First-principles data

Within r2SCAN, a Zn atom (bonded to 5 O; to 4 O without the defect; 2.62 Å from the defect) at interstitial H (charge +1; as a hydroxyl; nearest metals Ga at 2.4 Å, Ga at 2.6 Å, Zn at 2.6 Å, Zn at 2.9 Å and Ga at 3.0 Å) in amorphous InGaZnO4 of low density (5.53 g/cm³) (remark: such values missed their lab check; a learned potential made the glass) is found to have a zinc-67 quadrupolar coupling C_Q of -27.5 MHz and an electric field gradient asymmetry parameter of 0.41.

Within LAK on r2SCAN geometries, a Zn atom (bonded to 4 O at 1.93 to 2.11 Å) in amorphous multicomponent oxide with In, Ga and Zn cations in a mole ratio of 1:3:6 (defect-free, melt-quenched sample 3) (remark: such values missed their lab check; a learned potential made the glass) is found to have a zinc-67 quadrupolar coupling C_Q of 21.8 MHz.

A Zn atom (bonded to 4 O; 3.69 Å from the defect) at an O vacancy holding one H (charge +1; as H on metal; the missing O was bonded to 2 In and 2 Zn; nearest metals Zn at 1.7 Å, In at 2.5 Å, In at 2.7 Å, Zn at 2.8 Å and Ga at 3.1 Å) in amorphous multicomponent oxide with In, Ga and Zn cations in a mole ratio of 5:1:3 was studied in r2SCAN (remark: such values missed their lab check; a learned potential made the glass; includes a lasting rearrangement of the glass), where its zinc-67 quadrupolar coupling C_Q equals -26.5 MHz and its electric field gradient asymmetry parameter equals 0.28.

Within HSE06 on r2SCAN geometries, a Zn atom (bonded to 4 O; 2.94 Å from the defect) at interstitial H (charge -1; as H on metal; nearest metals Zn at 1.8 Å, Zn at 1.9 Å, In at 2.1 Å, Zn at 2.9 Å and Zn at 3.0 Å) in amorphous In-Zn oxide (In:Zn = 1:3) (remark: such values missed their lab check; a learned potential made the glass; usually not the lowest form at this charge) is found to have a zinc-67 quadrupolar coupling C_Q of -20.8 MHz.

A Zn atom (bonded to 4 O; 2.44 Å from the defect) at interstitial H (charge -1; as a hydroxyl; nearest metals Ga at 2.3 Å, Zn at 2.3 Å, Zn at 2.4 Å, Zn at 2.6 Å and Zn at 2.7 Å) in amorphous oxide of Ga and Zn in the atomic ratio 1:2 was studied in HSE06 on r2SCAN geometries (remark: such values missed their lab check; a learned potential made the glass; metals trap two of the electrons, and in HSE06 such forms are almost never as stable as charge +1; includes a lasting rearrangement of the glass; the sign means little, as η is near 1), where its zinc-67 quadrupolar coupling C_Q equals -28.5 MHz.

A Zn atom (bonded to 4 O; 2.62 Å from the defect) at interstitial H (charge -1; as H on metal; nearest metals Ga at 1.8 Å, In at 2.1 Å, Zn at 2.6 Å, Zn at 2.7 Å and In at 3.0 Å) in amorphous multicomponent oxide with In, Ga and Zn cations in a mole ratio of 2:1:1 was studied in HSE06 on r2SCAN geometries (remark: such values missed their lab check; a learned potential made the glass; usually not the lowest form at this charge), where its zinc-67 quadrupolar coupling C_Q equals 10.5 MHz.

A Zn atom (bonded to 5 O; to 4 O without the defect; 3.39 Å from the defect) at interstitial H (charge -1; as a hydroxyl; nearest metals Zn at 2.5 Å, Ga at 2.6 Å, Zn at 2.6 Å, Zn at 2.6 Å and In at 2.7 Å) in amorphous multicomponent oxide with In, Ga and Zn cations in a mole ratio of 3:1:2 was studied in HSE06 on r2SCAN geometries (remark: such values missed their lab check; a learned potential made the glass; it may ionize in a larger cell; metals trap two of the electrons, and in HSE06 such forms are almost never as stable as charge +1; includes a lasting rearrangement of the glass), where its zinc-67 quadrupolar coupling C_Q equals 30.8 MHz.

Within HSE06 on r2SCAN geometries, a Zn atom (bonded to 5 O at 1.94 to 2.33 Å) in amorphous multicomponent oxide with In, Ga and Zn cations in a mole ratio of 5:1:6 (defect-free, melt-quenched sample 1) (remark: such values missed their lab check; a learned potential made the glass) is found to have a zinc-67 quadrupolar coupling C_Q of -21.2 MHz.

Within r2SCAN, a Zn atom (bonded to 4 O; 2.46 Å from the defect) at interstitial H (charge +1; as a hydroxyl; nearest metals Zn at 2.5 Å, In at 2.6 Å, In at 2.6 Å, Zn at 2.6 Å and Zn at 2.9 Å) in amorphous In-Zn oxide (In:Zn = 1:1) (remark: such values missed their lab check; a learned potential made the glass; includes a lasting rearrangement of the glass) is found to have a zinc-67 quadrupolar coupling C_Q of -21.5 MHz and an electric field gradient asymmetry parameter of 0.88.

Within HSE06 on r2SCAN geometries, a Zn atom (bonded to 5 O; 3.59 Å from the defect) at an O vacancy (charge +2; the missing O was bonded to 2 In and 2 Zn; nearest metals Zn at 2.0 Å, In at 2.4 Å, In at 2.4 Å, Zn at 3.0 Å and Ga at 3.4 Å) in amorphous multicomponent oxide with In, Ga and Zn cations in a mole ratio of 1:1:2 (remark: such values missed their lab check; a learned potential made the glass; includes a lasting rearrangement of the glass) is found to have a zinc-67 quadrupolar coupling C_Q of 26.0 MHz.

A Zn atom (bonded to 4 O; 2.81 Å from the defect) at an O vacancy holding one H (charge +1; as H on metal; the missing O was bonded to 1 Ga and 2 Zn; nearest metals Ga at 1.9 Å, Zn at 2.0 Å, Zn at 2.6 Å, Zn at 2.8 Å and Zn at 2.9 Å) in amorphous oxide of Ga and Zn in the atomic ratio 1:5 was studied in LAK on r2SCAN geometries (remark: such values missed their lab check; a learned potential made the glass; includes a lasting rearrangement of the glass), where its zinc-67 quadrupolar coupling C_Q equals 13.5 MHz.

A Zn atom (bonded to 4 O; to 5 O without the defect; 1.72 Å from the defect) at an O vacancy (charge +2; the missing O was bonded to 1 In, 1 Ga and 1 Zn; nearest metals Zn at 1.7 Å, Ga at 2.0 Å, In at 2.3 Å, Ga at 2.6 Å and Ga at 2.8 Å) in amorphous multicomponent oxide with In, Ga and Zn cations in a mole ratio of 1:3:2 was studied in r2SCAN (remark: such values missed their lab check; a learned potential made the glass), where its zinc-67 quadrupolar coupling C_Q equals -17.9 MHz and its electric field gradient asymmetry parameter equals 0.28.

Within HSE06 on r2SCAN geometries, a Zn atom (bonded to 4 O; 3.46 Å from the defect) at an O vacancy holding one H (charge -1; as H on metal; the missing O was bonded to 2 Ga and 1 Zn; nearest metals Ga at 1.9 Å, Zn at 1.9 Å, Ga at 2.4 Å, Zn at 3.2 Å and Ga at 3.3 Å) in amorphous oxide of Ga and Zn in the atomic ratio 1:1 (remark: such values missed their lab check; a learned potential made the glass; metals trap two of the electrons, and in HSE06 such forms are almost never as stable as charge +1) is found to have a zinc-67 quadrupolar coupling C_Q of -14.6 MHz.

A Zn atom (bonded to 4 O; 3.21 Å from the defect) at an O vacancy holding two H (charge +2; as one H on metal and a hydroxyl; the missing O was bonded to 1 Ga and 2 Zn; nearest metals Ga at 1.8 Å, Zn at 1.9 Å, Zn at 2.9 Å, Ga at 3.3 Å and Zn at 3.4 Å) in amorphous multicomponent oxide with In, Ga and Zn cations in a mole ratio of 1:1:4 was studied in LAK on r2SCAN geometries (remark: such values missed their lab check; a learned potential made the glass; the sign means little, as η is near 1), where its zinc-67 quadrupolar coupling C_Q equals 14.6 MHz.